Calculated properties

Within r2SCAN, an O atom (bonded to 1 In and 2 Ga; 3.15 Å from the defect) at an O vacancy (charge +2; the missing O was bonded to 1 In, 1 Ga and 1 Zn; nearest metals Ga at 1.7 Å, Zn at 2.4 Å, In at 2.9 Å, Zn at 3.1 Å and In at 3.6 Å) in amorphous InGaZnO4 (cooled at 270 K/ps) (remark: such values missed their lab check; a learned potential made the glass; the structure isn't a minimum in HSE06) is found to have a quadrupole coupling C_Q of ¹⁷O of 5.40 MHz and a field-gradient asymmetry η of 0.29.